Computed values

With GAM, we obtain for Ba<sub>2</sub>La<sub>4</sub>SO<sub>7</sub> (No. 160) (+4.5% (0001) biaxial strain, out-of-plane dimension fixed) a strain energy per atom of 38.41 meV per atom and an average in-plane normal stress (+ tensile, − compressive) of 5.970 GPa.

With LDA, we obtain for Cd3SnSe4 (I-42m) (-1% uniaxial strain along [100]) a strain energy per atom of 0.130 meV per atom and a uniaxial stress (tension positive) of -0.141 GPa.

Calculations on wurtz-kesterite Ag<sub>2</sub>ZnSiS<sub>4</sub> (uniaxial strain ∥ [001]: -1%) with r2SCAN yield a strain energy per atom of 0.343 meV per atom and a uniaxial stress (tension positive) of -0.523 GPa.

With MACE-MPA-0 (machine-learned potential), we obtain for akimotoite (MgSiO3) (R-3) (+4.5% shear strain between [11-20] and [0001]) a strain energy per atom of 5.382 meV per atom and a shearing stress of 4.219 GPa.